DFT results

| Crystal | Space group | System | Functional | Remark | Result |
|---|---|---|---|---|---|
| a-In–Ga–Zn–O with cation ratio In:Ga:Zn = 2:1:3 | - | O atom (bonded to 1 In and 3 Zn; to 1 In and 2 Zn without the defect; 3.65 Å from the defect) at interstitial H (charge -1; as a hydroxyl; nearest metals Zn at 2.5 Å, In at 2.5 Å, Zn at 2.5 Å, Zn at 2.6 Å and In at 2.7 Å) | r2SCAN | not checked against measurements; a learned potential made the glass; it may ionize in a larger cell; metals trap two of the electrons, and in HSE06 such forms are almost never as stable as charge +1; without the cell's charged background, about 0.2 eV higher per unit of positive charge; with the core hole its sign may differ | initial-state ΔBE(O 1s) vs. the O mean in the defect-free film 0.04 eV; initial-state chemical shift of the O 1s XPS binding energy from the same atom's defect-free value 0.13 eV |
| cubic diamond (C) | - | H–S complex (H_i–S_C), overall spin moment 1 μB when the defect charge is 0, 0 μB when it is -1 | HISS + one-dimensional multiphonon theory with HSE06 coupling | such values missed their lab check badly, and real capture can be far faster | σn (direct multiphonon, 300 K, q = 0) 1.3e-15 cm² |
| amorphous InZnO_x (In/Zn = 1/3) | - | Zn atom (bonded to 3 O and 1 H; to 4 O without the defect; 1.78 Å from the defect) at an O vacancy holding one H (charge +1; as H on metal; the missing O was bonded to 4 Zn; nearest metals Zn at 1.9 Å, Zn at 2.0 Å, Zn at 2.1 Å, Zn at 2.7 Å and Zn at 3.4 Å) | r2SCAN | such values missed their lab check; a learned potential made the glass | nuclear quadrupole coupling constant C_Q of ⁶⁷Zn -15.5 MHz; EFG tensor asymmetry 0.85 |
| one Cl atom replacing one O atom in amorphous In-Ga-Zn oxide (In:Ga:Zn atomic ratio 3:1:1) | - | mean value over the sites | DD-PBE0 | a learned potential made the glass; not checked against measurements; some of the neutral vacancies are shallow in r2SCAN, and may ionise in a larger cell | Fermi level, counted upwards from the conduction band minimum, at which the ion takes two electrons and parts into a neutral O vacancy and a distant ion (charge +1) 0.47 eV |
| single-layer NbOCl2 with the NbOI2-type structure | - | -2% uniaxial strain along the metal-oxygen chain axis, other axis clamped, relaxed from a polar start | r2SCAN | not checked against measurements | lattice constant along the metal-oxygen chain axis 3.803 Å; halogen-bridged-axis lattice constant 6.712 Å; thickness between the outermost atomic planes 3.91 Å; dimerization amplitude Δd, long minus short M–M distance across the halogen bridges 0.845 Å; in-plane 2D polarization 57 pC/m; cation effective charge over the full polar displacement 10.5 e |
| β-ZrF4(100) with one added ZrF4 unit | - | reaction Zr* + 4 F* + NH3(g) → ZrF3(NH2)(g) + HF(g) at the added Zr atom (originally bonded to 6 F), 1.54 nm² cell | RPBE//r2SCAN+rVV10 | r2SCAN+rVV10 missed its lab check on which materials etch | overall reaction energy per removed atom 1.05 eV |
| β-Ga2O3 | - | vacancy–N complex (v_Ga–N_O), Ga site with 4 O neighbours at a mean 1.84 Å and O site with 3 Ga neighbours at a mean 1.91 Å, magnetic moment 1 μ_B at q = +3 and 0 μ_B at q = +2, metastable configuration at q = +2 | DD-r2SCAN + one-dimensional multiphonon theory with HSE06 coupling | one charge is never the lowest (negative U); the same atoms are lower as another defect; it has rearranged away from the named sites; near or past the s-wave limit, so it only shows fast capture; such values missed their lab check badly, and real capture can be far faster | σn (direct multiphonon, 300 K, q = +3) 1.2e-13 cm² |
| a single Pt adatom on Ru(10-10) | - | - | transition-state theory on PBEsol | the same calculation in r2SCAN+rVV10 missed its lab check on barriers; the prefactor is assumed, and may be tenfold off | rate constant kex(25 °C) per path for exchange with a surface atom 1.8e-22 s⁻¹; rate constant kex(100 °C) per path for exchange with a surface atom 1.7e-15 s⁻¹; rate constant kex(250 °C) per path for exchange with a surface atom 1.4e-07 s⁻¹; rate constant kex(400 °C) per path for exchange with a surface atom 0.0036 s⁻¹ |
| zinc-blende GaAs | F-43m | Sn on As's site, charge +1, 2 unpaired electrons | PBEsol | rough, as its electronic state depends on the k-points | smallest eigenvalue of the on-site force-constant matrix of Sn 8.3 eV/Å²; on-site force constant of Sn along the intermediate principal axis 8.3 eV/Å²; on-site force constant of Sn along the stiffest direction 10.8 eV/Å² |
| oxygen vacancy near the a-La2O3/a-HfO2 interface | - | at a depth of 1.3 Å in amorphous HfO2 from interface 1, with 3 Hf and 1 La nearest neighbors | r2SCAN | one site in one model; the glass itself may hold the carrier; not converged with the cell's size; the same calculation in HSE06 missed its lab check | trap energy ET − EV for the 0/-2 transition, with respect to the a-La2O3 valence band 3.50 eV |
| alpha-quartz GeO2 | - | Fe interstitial defect | r2SCAN | - | Q_Bader(Fe), q = +3 1.88 e; Q_Bader(Fe), q = +2 1.45 e; Q_Bader(Fe), q = +1 1.11 e |
| Ge-centred dangling bond with Si₂Ge back-bonds near the SiO2/Si0.5Ge0.5(001) interface with Si0.5Ge0.5 at its own relaxed lattice constant | - | 0.5 Å into the Si0.5Ge0.5 from interface 2, total charge 0, reaction: Ge-H + HF → Ge-F + H2 | r2SCAN+rVV10 | one path at one site in one model; not checked against measurements | Ea,fwd 1.45 eV |
| elementary step BH3(ad) → BH2(ad) + H(ad) on acac-modified Mo(321) (ligand density 1.8 nm⁻²) | - | 1.67 nm² cell, acac: acetylacetonate | r2SCAN+rVV10//rev-vdW-DF2 | the same calculation in rev-vdW-DF2 missed its lab check on clean surfaces' barriers; the layer has a lower arrangement that the search missed; any barrier to entering the layer is left out | TS energy vs. gas-phase reactant -3.23 eV |
| the reaction CH* → C* + H* on Al/Cu-terminated η2-CuAl(001) (axes b < c < a) | - | - | optB88-vdW//rev-vdW-DF2 | the same calculation in rev-vdW-DF2 missed its lab check | activation energy from the adsorbed reactant 1.89 eV |
| the gas-phase dissociative electron attachment e⁻ + InMe2(iPr-amd) → InMe2⁻ + iPr-amd | - | iPr-amd: N,N'-diisopropylacetamidinato | ωB97M-V//ωB97X-D3(BJ) | not checked against measurements | thermochemical reaction threshold ΔE(0 K) 2.54 eV |
| a Ge vacancy near the interface of pseudomorphic Si0.5Ge0.5 on Si(001) | - | 2.1 Å into the Si0.5Ge0.5 from interface 1, at a site bonded to 4 Si | r2SCAN | one site in one model; a nearby site is lower; a lower state of another sort isn't counted; the same calculation in HSE06 missed its lab check | ε(0/-1) − E_VBM, Si0.5Ge0.5 0.15 eV |
| hydroxylated cubic bixbyite In2O3(111) with 3.4 bridging OH groups per nm² | - | reaction O-H* + In(EtCp) → O-In* + EtCpH (first ligand exchange), slab model with a 1.78 nm² lateral cell | HSE06-D3(BJ)//r2SCAN+rVV10 | r2SCAN+rVV10 missed its lab check on barriers; a higher saddle may lie on the way; its electronic state is in doubt | activation energy from the adsorbed state 1.09 eV; energy of the transition state above the separated reactants -0.33 eV; energy barrier of the reverse surface reaction, from adsorbed products 0.22 eV; overall energy barrier including desorption (largest rise from any state to a later one) 1.75 eV |
| CH2CH(CH2)O* → CH2CH(CH)O* + H* on Pt(111) | - | - | rev-vdW-DF2 | not checked against measurements | reaction energy E_rxn, non-interacting separate adsorbates 0.55 eV |
| the aqueous cleavage of the Si-N bond of Si(NHSiH3)(NH2)2-NH2 (a cluster model of silicon nitride) by HO2⁻ (keeping its O-O bond) | - | 3 further explicit waters, etchant at 1 mol/L, associative path | ωB97M-V/SMD//B3LYP-D4 | this method missed its lab check; ωB97M-V's Si-N barriers are far below those from measured etch rates | Gibbs free energy barrier at 25 °C (largest rise from the reactants or any preceding minimum) 38.9 kJ mol⁻¹; log10(k_Eyring/s⁻¹) per bond at 25 °C with 1 mol/L etchant 6.0; base-10 logarithm of the second-order rate constant per bond in L/(mol·s) from the Eyring equation at 25 °C and infinite dilution 6.0 |
| hexagonal ZnO | P6_3mc, No. 186 | Cu substituting for Zn at an a-type threading edge dislocation (TED), Burgers vector 1/3⟨11-20⟩, line along [0001], glide plane (1-100), core structure: 8 ring, one defect per 10.4 Å of line | r2SCAN | this method missed its lab check in Si | defect–dislocation binding energy at EF = EV + 0.18 eV, positive for attraction 0.87 eV; defect–dislocation binding energy at EF = EV + 1.19 eV, positive for attraction 0.87 eV |
| HCHO* dissociation to CH2* + O* on Cl/Ir(111) with 7.8 Cl atoms/nm² | - | slab area 1.03 × 10⁻¹⁴ cm² per cell | r2SCAN+rVV10//rev-vdW-DF2 | not checked against measurements; the layer rearranges into a higher form than its reference, and a lower one may exist; an adsorbed state may be short-lived; the search may have missed a lower arrangement of the layer | reaction energy E_rxn, non-interacting separate adsorbates 0.74 eV |
| ordered Hf0.5Zr0.5O2 | Pc, No. 7 | vacancy–Mg complex (v_O–Mg_Hf), alloy with ordered site occupancies, energetically preferred defect structure taken separately for each charge | DD-r2SCAN | a doubtful electronic state; not checked against measurements | (0/-) defect level above the top of the valence band 4.78 eV; rate of change with pressure of ET − EV for the (0/-1) level 2 meV/GPa; pressure coefficient of the depth of the (0/-1) charge transition level below the conduction band edge 12 meV/GPa |
| wurtzite ZnO with Hf replacing Zn at the 180° domain wall on (21-30) | - | IDB* wall with one kink per 2.5 unit cells, moving by kink propagation, q = +2, wall area per defect 89 Å² | r2SCAN+rVV10 | not checked against measurements | Eb of the pristine domain wall (same wall area) 0.491 eV |
| Al(CH3)2* + NiCl2* → Al(CH3)2Cl* + NiCl* on Ni(111) | - | - | r2SCAN+rVV10//rev-vdW-DF2 | this method puts whole depositions too far uphill; a bond is so stretched that an adsorbate may be little more than its pieces; a pose with a barely broken bond is lower | reaction energy E_rxn, non-interacting separate adsorbates 0.24 eV |
| transition state of the gas-phase ligand exchange Ta((CH3)3CN)(N(CH3)2)3 + SiH2I2 → Ta((CH3)3CN)(N(CH3)2)2I + SiH2IN(CH3)2 | - | step 2 of 2 on the singlet surface | ωB97X-D3(BJ) | - | imaginary-mode wavenumber (magnitude) 83 cm-1; q_Hirshfeld (first reactant fragment) 0.13 e |
| 4H-SiC | P6_3mc, No. 186 | Si–Sc complex (Si_C–Sc_Si), 4H polytype, charge +1, on the Si site with 4 C at 1.88 to 1.89 Å and the C site with 4 Si at 1.88 to 1.90 Å, atom: C with 3 Si at 1.83 to 1.84 Å and 1 Sc at 2.14 Å, 2.1 Å from the defect | HSE06 ΔSCF on r2SCAN geometries | such values missed their lab check | C 1s core-level shift relative to the same site in the perfect crystal -0.56 eV; C 1s core-level binding energy shift relative to the average over C sites in the perfect crystal -0.58 eV |
| ZrI adsorbed on the ZrAl3(110) surface, D0₂₃ structure, Al-terminated | - | - | RPBE//rev-vdW-DF2 | the same calculation in rev-vdW-DF2 missed its lab check | formation energy referenced to solid Zr and gas-phase HI and H2 -2.01 eV |
| NH2/H-terminated Si(100)-(2×1) (one of each per dimer, all NH2 on the same side of the dimer row) | - | surface N atom (bonded to 2 H and Si, and to Si of the adsorbate; level with the adsorbate-free surface's top heavy atom) beside intact adsorbed SiCl4, coverage 0.85 × 10¹⁴ cm⁻² | PBEsol ΔSCF on r2SCAN+rVV10 geometries | its lab check passed, but had no case like this | BE(N 1s) relative to E_vac of the surface prior to adsorption (single-line experimental calibration) 403.74 eV |
| InAl3As4 | P-43m | La on In's site, an ordered alloy | r2SCAN with HSE06 band edges + a polaron self-interaction correction | less sure for a partly filled d or f shell; may be too deep; a charge may not be stable | (+/0) defect level above the top of the valence band 0.10 eV; (+/0) defect level below the bottom of the conduction band 2.05 eV |
| orthorhombic Si2CN4 | Aea2, No. 41 | substitutional Mo impurity at the C site | HSE06 | a further charge may be stable | maximum stable charge state 2 e |
| reaction of Pt(CH3)2(CO)2 with HI to form Pt(CH3)I(CO)2 and CH4 in the gas phase | - | - | ωB97M-V//ωB97X-D3(BJ) | - | Eckart tunneling coefficient of the highest-lying transition state at 100 °C 2.5; Eckart tunneling coefficient of the highest-lying transition state at 200 °C 1.7; Eckart tunneling coefficient of the highest-lying transition state at 300 °C 1.4; Eckart tunneling coefficient of the highest-lying transition state at 400 °C 1.3 |
| bilayer of H-WSTe (Te-W-S from the bottom) on H-WSTe (S-W-Te from the bottom) in AbA CbC stacking | - | atomic planes listed from the bottom, A/B/C for anions and a/b/c for cations | rev-vdW-DF2 with spin-orbit coupling | not checked against measurements | calculated energy gap 1.05 eV |